DFT results

3C-SiC in F-43m, Rh on C's site, charge +1, no free-carrier scattering / PBEsol (partly with r2SCAN force constants) + T-matrix and Boltzmann transport (remark: the same calculation in r2SCAN missed its lab check on dopants that give free carriers; the defect's scattering is probably a little low; may not be converged in the phonon mesh; from a small supercell, whose images affect the defect strongly) / κL at 300 K with 1 × 10¹⁷ defects/cm³ 481 W/(m K) / phononic thermal conductivity at 300 K with 1 × 10¹⁸ defects per cubic centimeter 468 W/(m K) / lattice thermal conductivity κl (300 K, 1e19 defects/cm³) 393 W/(m K) / lattice thermal conductivity at 300 K for a defect concentration of 1 × 10²⁰ cm⁻³ 191 W/(m K)